GeSb$_{2}$Se$_{2}$Te$_{2}$ (R$\bar{3}$m) | LDA | lowest optical phonon at the zone centre (negative if imaginary) 30.44 cm⁻¹
NaIn2ClBr2 (I4/mmm) | r²SCAN (remark: doubtful: two programs disagree under PBEsol) | lowest optical phonon at the zone centre (negative if imaginary) -59.99 cm⁻¹